Computed values

## Co5F14 in P-1
r²SCAN+U results
calculated density: 3.85 g cm⁻³

## ReO3Br in Cm
r²SCAN+rVV10 results
net magnetic moment μ: 0.00 μ_B/atom

## Bi2Hf5S13 in C2/m
r²SCAN+rVV10 results
calculated density: 5.68 g cm⁻³
energy of cohesion: 5.33 eV/atom

## ScGeF5 in Ama2
r²SCAN+rVV10 results
modulus of rigidity: 23.3 GPa
Young's modulus: 57.1 GPa

## LiV2O4 spinel, double counting: fixed, kelvin: 600
PBEsol+DMFT at 600 K with a fixed double counting results
magnetic-ion share of the DMFT DOS at the gap edge where that share is smaller (0 if gapless or if a wide band sets the gap): 0.0 %

## W2TeSeS2 in Pm
r²SCAN+D4 results
formation energy per atom: -0.60 eV/atom

## AgPt3O4 in Pm-3n
DFT (r2SCAN) results
volume per atom: 11.9 A^3/atom

## RbKPd2F6 in Pmma
r²SCAN linear response, Monte Carlo results
AFM transition temperature T_N from linear-response J_ij: 781 K